r2SCAN meta-GGA predicts that O-site Si in monoclinic ZrO₂ (substitutional on Wyckoff letter e (multiplicity 4), CN(Zr) = 3, CN(O) = 1, overall mean neighbour distance 2.21 Å) has a QTAIM charge of the Si atom with the defect in the +6 charge state of 3.29 e, a QTAIM charge of the Si atom with the defect in the +4 charge state of 1.95 e, a QTAIM charge of the Si atom with the defect in the +2 charge state of 0.83 e, a QTAIM charge of the Si atom with the defect in the 0 charge state of -0.20 e and a QTAIM charge of the Si atom with the defect in the -2 charge state of -1.26 e. r²SCAN+rVV10 gives a top Si atom (originally bonded to 4 O) carrying 2 Me2amd (the surface has 2 H on its O atoms; Me2amd = N,N'-dimethylacetamidinate) on amorphous SiO₂ with 1.4 free OH groups per square nanometre (periodic surface cell, 1.45 nm² in area) (remark: another bridge of the slab opens too; one patch of a glass that a learned potential made; the site is in a strained three-membered ring; the surface is metastable, as it has a lower form) a Bader atomic charge of Si of 3.28 e, a combined Bader charge of the ligands of -1.52 e, a displacement of the Si atom away from the surface of 1.31 Å, a shortest Si–surface bond length of 1.61 Å and a number of bonds anchoring the silicon atom to the surface that remain of 2. r2SCAN meta-GGA gives Al-site Si in YAl₃N₄ (space group Cm, #8) (ordered alloy, Wyckoff position 2a, coordinated by 4 N at an average distance of 1.96 Å) a QTAIM charge of the Si atom with the defect in the +1 charge state of 3.11 e and a QTAIM charge of the Si atom with the defect in the -1 charge state of 1.73 e. r²SCAN+rVV10 gives Si in an interstitial position in molybdenite (MoS₂) (space group P6₃/mmc, #194) a QTAIM charge of the Si atom with the defect in the +2 charge state of 1.53 e, a QTAIM charge of the Si atom with the defect in the +1 charge state of 1.46 e and a QTAIM charge of the Si atom with the defect in the -2 charge state of 1.25 e. r2SCAN meta-GGA predicts that Si on O's site in α-Al2O3 (space group R-3c) has a QTAIM charge of the Si atom with the defect in the -2 charge state of -2.74 e. r2SCAN meta-GGA gives Sn-site Si in rutile SnO₂ (space group P4₂/mnm, #136) a QTAIM charge of the Si atom with the defect in the 0 charge state of 3.29 e. r2SCAN meta-GGA gives interstitial Si in zinc-blende AlP (space group F-43m) (remark: this charge state isn't settled) a QTAIM charge of the Si atom with the defect in the +2 charge state of 0.23 e, a QTAIM charge of the Si atom with the defect in the +1 charge state of 0.59 e and a QTAIM charge of the Si atom with the defect in the 0 charge state of 0.54 e. r²SCAN+rVV10 predicts that a neutral Si atom on Ga's site in bare GaN(112̄0) (slab model with a 1.14 nm² lateral cell) (remark: the reference has a trapped carrier, so it depends on that one's depth) has a Bader charge of the Si atom (in the top atomic layer) of 2.37 e, a Bader charge of the Si atom (in the second atomic layer) of 3.15 e, a Bader charge of the Si atom (in the third atomic layer) of 3.14 e, a Bader charge of the Si atom (in the fourth atomic layer) of 3.14 e and a Bader charge of the Si atom (in the fifth atomic layer) of 3.14 e. r2SCAN meta-GGA gives O-site Si in B-Ta₂O₅ (site 4e (2 × Ta, mean bond length 1.91 Å)) (remark: this charge state isn't settled) a QTAIM charge of the Si atom with the defect in the -2 charge state of 0.86 e. r²SCAN+rVV10 gives a top Si atom (originally bonded to 3 N and 1 F) carrying 1 I (the surface has 1 F fewer) on F/NH-terminated β-Si₃N₄(0001) (6.0 F/nm², 6.0 NH/nm²) (periodic surface cell, 1.50 nm² in area) a Bader atomic charge of Si of 3.02 e, a displacement of the Si atom away from the surface of 0.04 Å, a shortest Si–surface bond length of 1.69 Å and a number of bonds anchoring the silicon atom to the surface that remain of 3. r2SCAN meta-GGA gives Cd-site Si in hawleyite (CdS) a QTAIM charge of the Si atom with the defect in the +2 charge state of 2.64 e. r2SCAN meta-GGA gives Si in an interstitial position in wurtzite ZnO a QTAIM charge of the Si atom with the defect in the +4 charge state of 3.30 e.